First-principles data

Q: What does r2SCAN give for a (100)-oriented ordered Mg0.2Hg0.8Te surface (space group I-4m2, #119)?
A: The surface energy is 0.20 J/m2.

Q: What does r2SCAN give for interstitial boron in B20 PtAl?
A: The binding energy of one added B atom is -2.37 eV, the volume that one added B atom takes up is 9.9 Å³ and the change of the cell's net moment with one B atom added is 0.00 μB.